[r²SCAN+rVV10] amorphous SiO2 surface carrying 4.1 × 10¹⁴ OH/cm², band of the Si-O stretch of OH bonded to Si (mixed with the motion of the slab's own bonds; the lower in wavenumber of 2 such; 4 modes per cell) at the reacting site before the step O-H* + SiMe3(NEt2) → O-SiMe2(NEt2)* + CH4, computational cell 1.5 nm² in area (remark: not checked against measurements; one small patch, and a learned potential made the glass): infrared intensity per cell for polarization perpendicular to the surface = 270 km/mol